RbNa2LaCl6 (space group R3); HSE; theoretical band gap: 6.68 eV
C8H8N4S (space group P-1); HSE; theoretical band gap: 3.34 eV
ordered TiBr0.5Cl1.5 (space group Pmn21, No. 31); r2SCAN+U+rVV10; theoretical band gap: 2.07 eV
Sn2HgAs2 (space group R-3m, No. 166); HSE; theoretical band gap: 0.00 eV
USe2Cl (space group Cmcm); HSE; theoretical band gap: 0.00 eV
MnK3F6 (space group P21/c, No. 14); HSE; theoretical band gap: 3.58 eV
Cu2YKAs2 (space group P-3m1, No. 164); HSE; theoretical band gap: 0.00 eV
Sr2GeSe2S2 (space group Ama2, No. 40); HSE; theoretical band gap: 3.20 eV